KPSr in Pnma, no. 62 / r2SCAN / density: 2.73 g cm⁻³ / E_compound − E_competing phases: -57 meV/atom / crystal binding energy relative to isolated atoms: 2.93 eV/atom
B4Hf3Hg2 in P-3m1, no. 164 / LDA / density: 13.87 g cm⁻³ / total density of states (TDOS) at E_F: 0.17 per eV per atom
AlF5Na2 in P4/mmm, no. 123 / r2SCAN+rVV10 / density: 2.70 g cm⁻³ / crystal binding energy relative to isolated atoms: 4.70 eV/atom
Li2LaI3 in R-3m / r2SCAN / density: 5.10 g cm⁻³ / E_compound − E_competing phases: 47 meV/atom / crystal binding energy relative to isolated atoms: 3.11 eV/atom / total density of states (TDOS) at E_F: 0.22 per eV per atom
delta′-Ti2N in I41/amd / PBEsol / density: 4.93 g cm⁻³ / total density of states (TDOS) at E_F: 0.40 per eV per atom; vs experiment: Ti2N (P42/mnm): density = 4.91 g/cm³ (X-ray density)
S4SiTi in C2/m, no. 12 / r2SCAN+rVV10 / density: 2.69 g cm⁻³ / E_compound − E_competing phases: 62 meV/atom / crystal binding energy relative to isolated atoms: 4.75 eV/atom
CaN2Ta in P6_3/mmc, no. 194 / r2SCAN+rVV10 / density: 8.70 g cm⁻³ / E_compound − E_competing phases: 58 meV/atom / crystal binding energy relative to isolated atoms: 6.49 eV/atom / total density of states (TDOS) at E_F: 0.28 per eV per atom
CoHO2 in R3m, no. 160 / r2SCAN+rVV10 / density: 5.02 g cm⁻³ / crystal binding energy relative to isolated atoms: 4.55 eV/atom; vs experiment: CoHO2 (heterogenite, R-3m): density = 4.931 g/cm³ (calculated from X-ray cell)
ThCr2Si2-type KNi2Se2 / r2SCAN / density: 5.18 g cm⁻³ / E_compound − E_competing phases: 39 meV/atom / crystal binding energy relative to isolated atoms: 3.67 eV/atom / total density of states (TDOS) at E_F: 0.55 per eV per atom
As3Cs2 in Fmmm, no. 69 / r2SCAN+rVV10 / density: 4.19 g cm⁻³ / E_compound − E_competing phases: -32 meV/atom / crystal binding energy relative to isolated atoms: 2.74 eV/atom
filled skutterudite BaOs4Sb12 / r2SCAN / density: 9.43 g cm⁻³ / E_compound − E_competing phases: -26 meV/atom / crystal binding energy relative to isolated atoms: 4.06 eV/atom / total density of states (TDOS) at E_F: 0.75 per eV per atom
CrNaSe in P4/nmm, no. 129 / r2SCAN+rVV10 / density: 4.26 g cm⁻³ / E_compound − E_competing phases: 188 meV/atom / crystal binding energy relative to isolated atoms: 3.25 eV/atom
Ni3Pt3Ti2 in P6_3/mmc, no. 194 / r2SCAN / density: 13.24 g cm⁻³ / crystal binding energy relative to isolated atoms: 5.74 eV/atom / total density of states (TDOS) at E_F: 0.091 per eV per atom
O8S3 in Cm, no. 8 / r2SCAN+rVV10 / density: 2.28 g cm⁻³ / crystal binding energy relative to isolated atoms: 4.01 eV/atom
LaNiH3 in Pm-3m / r2SCAN / density: 6.68 g cm⁻³ / E_compound − E_competing phases: 85 meV/atom / crystal binding energy relative to isolated atoms: 3.59 eV/atom / total density of states (TDOS) at E_F: 0.33 per eV per atom
NaLi2Si in R-3m / r2SCAN / density: 1.26 g cm⁻³ / crystal binding energy relative to isolated atoms: 2.27 eV/atom / total density of states (TDOS) at E_F: 0.226 per eV per atom
BaI6InTl3 in I4mm, no. 107 / r2SCAN / density: 5.92 g cm⁻³ / E_compound − E_competing phases: 33 meV/atom / crystal binding energy relative to isolated atoms: 2.70 eV/atom
BH4K in P3m1, no. 156 / r2SCAN+rVV10 / density: 1.30 g cm⁻³ / E_compound − E_competing phases: 27 meV/atom / crystal binding energy relative to isolated atoms: 3.20 eV/atom; vs experiment: BH4K (Fm-3m): density = 1.17 g/cm³
BiCdO2I in Cmcm / r2SCAN+D4 / density: 7.66 g cm⁻³
AgBaFS in P4/nmm, no. 129 / r2SCAN+rVV10 / density: 5.95 g cm⁻³ / E_compound − E_competing phases: -53 meV/atom / crystal binding energy relative to isolated atoms: 4.64 eV/atom
CuPtSi in Pnma, no. 62 / r2SCAN / density: 11.04 g cm⁻³ / E_compound − E_competing phases: 69 meV/atom / total density of states (TDOS) at E_F: 0.28 per eV per atom
Al2Zr in Fd-3m, no. 227 / PBE / density: 4.53 g cm⁻³ / E_compound − E_competing phases: -33 meV/atom / crystal binding energy relative to isolated atoms: 4.89 eV/atom / total density of states (TDOS) at E_F: 0.27 per eV per atom; vs experiment: Al2Zr (C14, MgZn2 type Laves phase, P63/mmc): density = 4.56 g/cm³ (calculated from X-ray cell)
S2Ti in R-3m, no. 166 / r2SCAN+rVV10 / density: 2.93 g cm⁻³ / E_compound − E_competing phases: 27 meV/atom / crystal binding energy relative to isolated atoms: 5.18 eV/atom; vs experiment: S2Ti (CdI2 type, P-3m1): cohesive energy = 326.2 kcal/mol; S2Ti (P-3m1): density = 3.21 g/cm³ (polycrystal)
Al5HLi2 in R-3m, no. 166 / r2SCAN / density: 2.20 g cm⁻³ / E_compound − E_competing phases: 59 meV/atom / crystal binding energy relative to isolated atoms: 3.04 eV/atom / total density of states (TDOS) at E_F: 0.22 per eV per atom
hexagonal Si2Y / r2SCAN+rVV10 / density: 4.24 g cm⁻³ / E_compound − E_competing phases: 91 meV/atom / crystal binding energy relative to isolated atoms: 5.24 eV/atom / total density of states (TDOS) at E_F: 0.61 per eV per atom; vs experiment: density = 4.265 g/cm³ (hexagonal, X-ray)
Ga3O7Sb in R3c, no. 161 / r2SCAN / density: 5.82 g cm⁻³ / crystal binding energy relative to isolated atoms: 4.67 eV/atom
half-Heusler MgNaP in F-43m, no. 216 / r2SCAN+rVV10 / density: 2.07 g cm⁻³ / E_compound − E_competing phases: 91 meV/atom / crystal binding energy relative to isolated atoms: 2.83 eV/atom
L21 Co2MnTi / r2SCAN / density: 7.33 g cm⁻³ / E_compound − E_competing phases: -27 meV/atom / crystal binding energy relative to isolated atoms: 4.72 eV/atom / total density of states (TDOS) at E_F: 0.36 per eV per atom
F4Sb in Cm, no. 8 / r2SCAN+D4 / density: 4.20 g cm⁻³ / E_compound − E_competing phases: 92 meV/atom
BaN6 in I422, no. 97 / r2SCAN / density: 3.06 g cm⁻³ / E_compound − E_competing phases: 80 meV/atom / crystal binding energy relative to isolated atoms: 4.61 eV/atom; vs experiment: BaN6 (P21/m): density = 3.22 g/cm³
La5B2O2N4 in C2/m / r2SCAN+rVV10 / density: 6.82 g cm⁻³ / E_compound − E_competing phases: -4 meV/atom / crystal binding energy relative to isolated atoms: 6.59 eV/atom / total density of states (TDOS) at E_F: 0.22 per eV per atom
O3PbSi in P2/c, no. 13 / r2SCAN / density: 6.29 g cm⁻³ / E_compound − E_competing phases: -17 meV/atom / crystal binding energy relative to isolated atoms: 5.57 eV/atom; vs experiment: density = 6.49 g/cm³ (monoclinic, 293 K)